Simulation summary

NaYGe$_{2}$O$_{6}$ (C2/c, no. 15) was studied in r2SCAN, where its volume equals 13.6 Å³ per atom.
Within r2SCAN, Sc$_{4}$CoNi$_{2}$Rh (R-3m, no. 166) is found to have a resistivity times mean free path along worst axis of 12.1 ×10⁻¹⁶ Ω m² and a spin polarisation of current of 61 %.
Within r²SCAN+rVV10, CsInCl$_{2}$ (C2/m, no. 12) is found to have a distance to the next valence band of 0.44 eV.
Within r2SCAN, Sr$_{2}$LaAl$_{9}$ (R-3m, no. 166) is found to have a computed band gap of 0.00 eV.
Within r²SCAN+rVV10, CsErTa$_{6}$Cl$_{18}$ (P-31c, no. 163) is found to have a mean Bader basin volume (Cs) of 39.9 Å³, a mean Bader basin volume (Er) of 14.5 Å³, a mean Bader basin volume (Ta) of 13.7 Å³ and a mean Bader basin volume (Cl) of 26.8 Å³.
Ca$_{7}$Ni$_{4}$Si$_{13}$ (P4/m, no. 83) was studied in r2SCAN, where its volume equals 17.5 Å³ per atom.
ZrPt$_{12}$In$_{3}$ (P4/mmm, no. 123) was studied in r2SCAN, where its reflectance (450 nm) equals 59 %, its reflectance (550 nm) equals 66 %, its reflectance (633 nm) equals 62 % and its reflectance (650 nm) equals 61 %.
La$_{4}$PtAg$_{3}$ (Pmm2, no. 25) was studied in r2SCAN, where its absorption of a small sphere in water (400 to 700 nm) equals 27 μm²/μm³ and its absorption of a small sphere in water (700 to 1350 nm) equals 6.3 μm²/μm³.